{"formula": "antiperovskite Sr3PbO", "sg": "No. 221", "case": "(110)-plane biaxial strain: -1%", "xc": "PET-OMAD-S (machine-learned potential)", "ΔE vs. the undeformed cell [meV per atom]": 1.791, "average in-plane normal stress (+ tensile, − compressive) [GPa]": -1.091}
{"formula": "L12 Ni3Sn", "sg": "No. 221", "case": "(001)-plane biaxial strain: -1.5%", "xc": "r²SCAN", "electronic DOS in a window of about ±0.2 eV centered on the Fermi energy [states/eV per atom]": 0.639, "mean carrier speed at the Fermi energy [10⁵ m/s]": 1.573, "ΔE vs. the undeformed cell [meV per atom]": 4.831, "average in-plane normal stress (+ tensile, − compressive) [GPa]": -4.363}
{"formula": "gallium aluminum nitride (Ga2AlN3)", "sg": "No. 119", "case": "-2.25% biaxial strain in (110), no Poisson relaxation", "xc": "HSE06+BSE", "refractive index at 589 nm including excitonic effects": 2.311}
{"formula": "B6P2AsSb3", "sg": "No. 156", "xc": "HSE", "electron effective mass m* [m_e]": 0.37}
{"formula": "MgGa2Se4 (magnesium gallium selenide)", "sg": "No. 111", "xc": "HISS", "remark": "doubtful", "hole eff. mass (directional harmonic avg.) [m_e]": 0.733}
{"formula": "Mg2Hg2S3Te", "sg": "Cmmm", "xc": "PET-OMat-S (machine-learned potential)", "VRH shear modulus G [GPa]": 25.25, "E_Hill [GPa]": 66.59, "Hill-averaged Poisson ratio": 0.318, "polycrystalline longitudinal sound velocity [km s⁻¹]": 3.871, "S-wave velocity of the polycrystalline material [km s⁻¹]": 1.999, "θD from elastic constants [K]": 237.3}
{"formula": "CrP2 (chromium diphosphide)", "sg": "No. 187", "xc": "RPA@r2SCAN", "formation energy [eV atom⁻¹]": -0.4}
{"formula": "CH4 (methane)", "sg": "No. 217", "case": "pressure: 1 GPa", "xc": "vdW-DF3-opt2", "remark": "doubtful: the pseudopotential, basis or grid may have caused an error", "lowest optical phonon frequency at Γ (imaginary shown as negative) [1/cm]": 214.6}
{"formula": "orthorhombic lanthanum scandium oxide", "case": "+1.2% [010] uniaxial strain", "xc": "r²SCAN", "remark": "without LO-TO splitting", "maximum zone-center phonon frequency (no LO-TO splitting) [1/cm]": 666}
{"formula": "In4NAs3", "sg": "No. 25", "xc": "HSEsol", "electronic DOS in a window of about ±0.4 eV centered on the Fermi energy [states/eV per atom]": 0.028}
{"formula": "HgAlSBr", "sg": "No. 156", "xc": "LDA", "⟨ε∞⟩": 5.729, "n_avg (long-wavelength limit, mean over directions)": 2.393}
{"formula": "Ca-Sc-Pt-Zn compound CaScPt2Zn", "sg": "No. 119", "xc": "HSE", "calculated bandgap [eV]": 0.0}
{"formula": "ZrMo2N3", "sg": "P-6m2", "xc": "PET-OMAD-S (machine-learned potential)", "formation energy [eV atom⁻¹]": -0.9}
{"formula": "tin zinc oxide (Sn2ZnO3)", "sg": "No. 11", "xc": "GGA-PBEsol", "hole eff. mass (directional harmonic avg.) [m_e]": 1.324}
{"formula": "Pd-Mg-Al compound Pd4Mg3Al", "sg": "No. 139", "xc": "GGA-PBEsol", "lowest optical phonon frequency at Γ (imaginary shown as negative) [1/cm]": 104.5, "basal-plane ρe-ph at 300 K [micro-ohm cm]": 6.222, "phonon-induced electrical resistivity in the c direction at 300 K [micro-ohm cm]": 5.535, "electron-phonon coupling constant λ": 0.276, "conduction-electron mean free path at 300 K [nm]": 18.39}
{"formula": "magnesium cadmium oxide (Mg2CdO3)", "sg": "No. 164", "xc": "r²SCAN", "remark": "doubtful", "lattice thermal conductivity in the c direction at 300 K [W/(m·K)]": 8.332}